* Ca3Au8Bi (R3m): DFT-r2SCAN real part of the dielectric function at 633 nm -8.6, Im(ε) at 633 nm 17
* NiSn (P6/mmm): DFT-r2SCAN real part of the dielectric function at 633 nm -3.4, Im(ε) at 633 nm 13
* NiCuAs2 (P-3m1): DFT-r2SCAN real part of the dielectric function at 633 nm -18, Im(ε) at 633 nm 23
* BaAl3 (Pmma): DFT-r2SCAN real part of the dielectric function at 633 nm -2.5, Im(ε) at 633 nm 26
* MnCoAl2 (P4/mmm): DFT-r2SCAN real part of the dielectric function at 633 nm 6.4, Im(ε) at 633 nm 18
* CoNiZnAl (F-43m): DFT-r2SCAN real part of the dielectric function at 633 nm -7.6, Im(ε) at 633 nm 19
* Y3Sb2As (I4/mmm): r2SCAN+rVV10 real part of the dielectric function at 633 nm 8.4, Im(ε) at 633 nm 11
* Nb2Ni2In (P42/mnm): DFT-r2SCAN real part of the dielectric function at 633 nm 1.9, Im(ε) at 633 nm 30